Computed values

| Crystal | Case | Method | Remark | Core-level C 1s binding-energy shift (relative to C bonded to 2 H and 2 C in gaseous hexyne) [eV] |
|---|---|---|---|---|
| dehydrated amorphous SiO2 surface exposing strained silicon atoms and bearing 1.4 free OH groups per square nanometer | C atom (in C6H10; bonded to 2 H and 2 C; one of 2 alike) of reacted 3-hexyne (inserted into a surface Si-O bond), surface concentration Γ = 0.69 nm⁻² | HSE06 ΔSCF on r²SCAN+rVV10 geometries | not checked against measurements; one small patch, and a learned potential made the glass; the surface is metastable, as it has a lower form; other products may be lower | -0.64 |